First-principles data

r²SCAN gives Nb impurity at the (11-21) symmetric tilt boundary with [1-100] tilt axis in hexagonal close-packed Ru (substituting for Ru 0.7 Å from the boundary plane, one solute atom per 0.84 nm²) (remark: this method missed its lab check) a segregation energy from a substitutional site in bulk Ru (negative if bound) of -0.33 eV.